Within r2SCAN+rVV10, a rearranged form of bare C54-TiSi2(001), after adsorbing 3.8 F per nm² (1.57 nm² cell) (remark: a rebuilt layer, which a real surface needn't reach; from a provisional projection) is found to have a bond-averaged ICOHP before surface treatment for the surviving backbonds to Si and Ti of a surface Ti atom to which the treatment attaches 1 F of -1.87 eV and an ICOHP_avg of unbroken back bonds to Si and Ti (modified surface, surface Ti bonded to 1 added F) of -1.43 eV.